Calculated properties

According to SevenNet-0 (machine-learned potential), rhombohedral MgInAlO<sub>4</sub> (R3m) (+1% uniaxial deformation along [1-100]) has a lowest optical phonon at the zone centre (negative if imaginary) of 111.4 cm⁻¹. At the PBE+D3(BJ) level, trigonal TiSnS<sub>4</sub> (P-3m1) shows a lowest optical phonon at the zone centre (negative if imaginary) of 32.11 cm⁻¹. At the DFT (PBE) level, hexagonal SiSn (P6<sub>3</sub>mc) (+0.5% (0001) biaxial strain) shows a lowest optical phonon at the zone centre (negative if imaginary) of 43.42 cm⁻¹. At the PET-OMAD-S (machine-learned potential) level, hexagonal Mg<sub>4</sub>PBr<sub>5</sub> (P-62m) shows a lowest optical phonon at the zone centre (negative if imaginary) of 41.28 cm⁻¹.